[r2SCAN+rVV10] monoclinic Ge1 Pb1 Pt4 Sn2 Zr4 in Cm (remark: doubtful: it includes the strain energy of another functional's geometry): ΔH_mix relative to Zr2Pt2GeSn (R3m) and Zr2Pt2PbSn (R3m) = 3.360 meV/atom